At the PBEsol level, the (010) surface of BaMg5Pt2 (Immm) (12.2 Å film) shows a work function φ of 3.2 eV.
According to PBEsol, the (11-20) surface of Ru2CoCu (P-6m2, No. 187) (film thickness 3.9 Å) has a specific surface energy of 2.9 J/m2.
At the MVS level, Hf substituting for Y (next to 8 Mg and 6 Y) in SrMg5Y4 (P4/mmm) (1 in 16) shows a density of electronic states g(E) within roughly 0.4 eV on either side of the Fermi level of 0.799 states/eV per atom.
At the LAK level, MoAsP (P1, No. 1) shows a density of electronic states g(E) within roughly 0.4 eV on either side of the Fermi level of 0.175 states/eV per atom.